Calculated properties

Q: What does r2SCAN meta-GGA give for ScGa₂AlO₆ in C2/c?
A: The average distance from Al to its 6 nearest neighbors is 1.936 Å.

Q: What does r2SCAN meta-GGA give for Al₂GaTe₃ in C2/m?
A: The average distance from Al to its 6 nearest neighbors is 2.903 Å.